Computed values

- Zr2CoNi [Fm-3m, no. 225]: DFT-r2SCAN calculated density 7.57 g cm⁻³, energy relative to competing phases 86 meV/atom, E_coh per atom 5.47 eV/atom, Fermi-level density of states 0.78 per eV per atom
- pyroxene-type BiGaO3: DFT-HSE06 theoretical band-gap energy 3.15 eV
- Y4Ni3Rh [Pmm2, no. 25]: DFT-r2SCAN shear modulus 26 GPa, Young modulus 71 GPa
- RbInTe2 [I4/mcm, no. 140]: AMSET without the carriers' screening of phonons (r2SCAN's bands fitted to HSE06's, with spin-orbit coupling) Fröhlich scattering fraction for holes in the impurity-free crystal at 600 K 97 %, p-type power factor anisotropy at 600 K (AMSET, best-axis peak over worst-axis value at the same doping) 1.5, maximum p-type power factor along the best axis at 600 K from AMSET 9.9 μW/(cm K²), AMSET electrical conductivity at 600 K for a hole concentration of 10¹⁹ cm⁻³ 8 S/cm, AMSET-calculated mobility at 600 K for a hole concentration of 10¹⁹ cm⁻³ 5 cm² V⁻¹ s⁻¹
- K2LiGaAs2 [Cmce]: DFT-r2SCAN total magnetic moment per atom 0.00 μB per atom
- AlHf3N2 [P6_3/mmc, no. 194], spin-orbit: if heavy: the Boltzmann equation for a metal (on r2SCAN's electron-phonon coupling, with PBEsol's spin-orbit correction) ρ_ph(300 K) from r2SCAN with any SOC correction 54.31 μΩ·cm, ρ_ph(300 K) along the most conductive axis 49.01 μΩ·cm, ratio of the largest to the smallest principal resistivity 1.41, r2SCAN electron mean free path at room temperature, including any spin-orbit correction 5.2 nm, Drude momentum relaxation time of electrons at room temperature in r2SCAN, with any spin-orbit coupling correction included 11.9 fs, electrical resistivity of a square nanowire 8 nm wide at room temperature (r2SCAN, with any SOC correction) 67.3 μΩ·cm
- KIn2Sb2 [P63/mmc]: r2SCAN+rVV10 E_p,mid/E_p,max of the three principal plasma energies 1, solar absorption efficiency of a flat surface 68 %, daylight transmittance at a film thickness of 200 nm 4 %, LSPR quality factor −ε′/ε″ (λ = 555 nm) 0.00, spectral reflectance at 555 nm 31 %, difference in %R between polarizations (λ = 555 nm) 2 points
- Sr2MnAs2 [Ibam, no. 72]: r2SCAN+rVV10 phonon mean free path at which the normalized cumulative κ_L reaches 0.5 (BTE with r2SCAN, T = 300 K) 24.5 nm, four-phonon contribution to the total scattering rate of heat-carrying phonons at room temperature (BTE, r2SCAN) 7.1 %
- BaSrDy4O8 [Pmc2_1, no. 26], (010) surface plane: DFT-r2SCAN (remark: 4f levels left out) ionization energy 4.97 eV
- YBiO4 [P2/c]: DFT-r2SCAN calculated density 7.61 g cm⁻³, energy relative to competing phases -7 meV/atom, E_coh per atom 5.14 eV/atom
- Sc5Hf5Ge6 [Amm2, no. 38]: r2SCAN, from the optical spectrum Drude plasma energy ħω_p 1.90 eV
- Zr3Te2 [I4/mmm]: r2SCAN+rVV10 ω_p (E ∥ a) 3.55 eV, ħω_p,b 3.55 eV, ω_p (E ∥ c) 1.17 eV, highest Drude plasma frequency along any direction 3.55 eV
- Cd2OTe [I-42d, no. 122]: DFT-r2SCAN calculated density 6.43 g cm⁻³, energy relative to competing phases 125 meV/atom, E_coh per atom 2.60 eV/atom
- Cd3BeTe4 [I-42m, no. 121]: r2SCAN+rVV10 bulk modulus B 47 GPa
- Fe3GaSi2 [P4/mmm, no. 123]: DFT-r2SCAN calculated density 7.65 g cm⁻³, E_coh per atom 4.51 eV/atom, Fermi-level density of states 0.386 per eV per atom
- M'-YTaO4 [P2/c, no. 13]: the Bethe-Salpeter equation (on r2SCAN's bands) BSE-calculated electron–hole binding energy of the lowest-lying spin-singlet exciton 1.305 eV, offset above S_1 of the lowest singlet exciton that is not optically dark 0.000 meV, E(S_1) − E(T_1) 125.8 meV
- Pb2MgO5 [Cmcm, no. 63]: r2SCAN, averaged at 300 K, over all directions avg. m_h* 1.56 m_e
- K3SbS4 [Cmc21]: DD-RSH-CAM with spin-orbit coupling theoretical band-gap energy 4.65 eV
- Mg2Ni3Sn2 [R3m, no. 160]: DFT-PBEsol formation energy from the elements -0.32 eV/atom
- SnSi3O8 [P3_221, no. 154]: G0W0 with spin-orbit coupling theoretical band-gap energy 7.26 eV
- Al5Sb3Te3 [Pmm2], (110) surface: r2SCAN+rVV10 surface energy per unit area 0.69 J/m^2
- AgCuCdSiSe4 [I-4, no. 82]: DFT-r2SCAN lattice thermal conductivity along the most conductive direction at room temperature (BTE, r2SCAN) 1.24 W/m-K
- NbW3Mo2 [Imma, no. 74], (110) surface plane: DFT-r2SCAN surface energy per unit area 3.52 J/m^2
- Cu3Au-type NaPb3: Eliashberg theory (on r2SCAN's linear response, with PBEsol's spin-orbit correction) coherence length ξ of the defect-free superconductor from r2SCAN, with any correction for spin-orbit interaction 56 nm, product λ⟨ω²⟩ of EPC constant and mean square phonon frequency 50.3 meV², α²F-weighted log-average phonon energy from r2SCAN, including any correction for SOC 5.2 meV